Calculated properties

Calculations on monoclinic Sn2ZrHf3O2 (No. 5) with PBEsol yield a mean distance from Zr to its 2 nearest neighbours of 2.124 Å and a mean distance from Sn to its 2 nearest neighbours of 2.989 Å.